Computed values

According to a fit to the RPA's screening (on r2SCAN's bands), In5 S6 Tl1 [P2₁/m] has a screening wave vector of 1.20 Å⁻¹.
At the a fit to the RPA's screening (on r2SCAN's bands) level, cubic SrTiO3 [Pm-3m] shows a screening wave vector of 1.44 Å⁻¹.